compound & system & theory & remark & result \\
\hline
Li+Si co-substituted AlN in the zinc blende structure (cation site fractions: Li 12.5%, Si 25%) & stress-free, one quasi-random Al30Si12Li6N48 cell & HSE06 on r2SCAN+rVV10 geometries & this method missed its lab check & computed band gap (counting any defect levels) 2.21 eV \\
Nd-doped polar orthorhombic HfO2 (Pca2₁) with Nd on 6.25% of cation sites and charge-compensating vacancies on 1.56% of O sites & (001) film at 0% biaxial strain, one quasi-random Hf30Nd2O63 cell, uniform polarization reversal through the tetragonal structure & HSE06 on r2SCAN+rVV10 geometries & the tetragonal structure is distorted; 4f levels left out & computed band gap (at the transition state) 5.23 eV \\
parallel bilayer of GaSe-type InS in AbbA BccB stacking & sites lettered from the bottom, anions in capitals & rev-vdW-DF2 with spin-orbit coupling & not checked against measurements & computed band gap 1.28 eV \\
(Sc, V) co-doped monoclinic HfO2 (P21/c) with 6.25% Sc and 6.25% V on the cation sites & stress-free, one quasi-random Hf28Sc2V2O64 cell & LDA & not checked against measurements & computed band gap (counting any defect levels) 1.61 eV \\
monolayer α-In2Se3-type In2SSe2 whose planes run Se, In, S, In, Se from the bottom & relaxed from a polar start, fourfold metal below and sixfold above & r²SCAN & not checked against measurements & computed band gap 1.30 eV \\
monolayer AlSe isostructural with GaSe, on a monolayer of polar Ga2Se3 isostructural with α-In2Se3 & 1×1 on 1×1 cells, the polar layer strained to fit, the polar layer's dipole towards GaSe-type AlSe, which lies on its fourfold side & HSE06 on r2SCAN+rVV10 geometries & not checked against measurements & computed band gap 1.45 eV \\
rock-salt BaO with 1 Mg for Ba in 16 formula units & stress-free, space group R3m & DD-PBE0 on r2SCAN+rVV10 geometries & not checked against measurements & computed band gap 4.19 eV \\
antipolar orthorhombic Pbca Hf0.5Zr0.5O2 with an yttrium cation fraction of 12.5% and a compensating oxygen-vacancy concentration of 3.12% of O sites & clamped to the polar phase's (001) plane at -2% biaxial strain, in its own lowest orientation, one quasi-random Hf14Zr14Y4O62 cell & LDA & not checked against measurements & computed band gap (counting any defect levels) 3.75 eV \\
perovskite-phase CaTiO3 with Sr occupying 1 of the Ca sites and Hf occupying 1 of the Ti sites in 8 formula units & one quasi-random cell, stress-free, space group P1 & HSE06 on r2SCAN+rVV10 geometries & not checked against measurements & computed band gap 4.00 eV \\
Ga-doped polar orthorhombic Hf0.75Zr0.25O2 (Pca2₁) with Ga on 6.25% of cation sites and charge-compensating vacancies on 1.56% of O sites & stress-free, one quasi-random Hf23Zr7Ga2O63 cell, lowest unconstrained path found for polarization reversal in 32 formula units & HSE06 on r2SCAN+rVV10 geometries & the saddle is unconfirmed & computed band gap (at the transition state) 5.44 eV \\
rocksalt MgO with 1 Sc_Mg and 1 Li_Mg per 16 f.u. & lowest arrangement found, stress-free, space group I4/mmm & PBEsol & not checked against measurements & computed band gap 4.75 eV \\
antipolar orthorhombic (Pbca) ZrO2 co-doped with 3.12 cat.% Sr and 6.25 cat.% Nb & stress-free, one quasi-random Zr29Nb2SrO64 cell & HSE06 on r2SCAN+rVV10 geometries & not checked against measurements & computed band gap (counting any defect levels) 4.62 eV \\
perovskite-phase SrZrO3 with Ga occupying 1 of the Zr sites and F occupying 1 of the O sites in 8 formula units & lowest arrangement found, stress-free, space group P1 & DD-PBE0 on r2SCAN+rVV10 geometries & not checked against measurements & computed band gap 5.81 eV \\
zinc blende Al0.67Sc0.33N with C on 4.17% of the anion sites and O on 4.17% of the anion sites & stress-free, one quasi-random Al32Sc16C2N44O2 cell & HSE06 on r2SCAN+rVV10 geometries & this method missed its lab check & computed band gap (counting any defect levels) 3.01 eV \\
RP Sr4Zr3O10 & (001) film at +2% biaxial strain, space group P21/c & HSE06 on r2SCAN+rVV10 geometries & not checked against measurements; the Ruddlesden-Popper cell can't hold tilts that may lower it & computed band gap 5.13 eV \\
antipolar orthorhombic (Pbca) ZrO2 co-doped with 6.25 cat.% Sc and 6.25 cat.% V & stress-free, one quasi-random Zr28Sc2V2O64 cell & LDA & not checked against measurements & computed band gap (counting any defect levels) 1.80 eV \\